Calculated properties

* Ba2CuAu3P8 (C2): HSE (remark: doubtful: it includes the strain energy of another functional's geometry) energy of mixing from BaAu2P4 and BaCu2P4 in the Fddd structure 0.344 meV/atom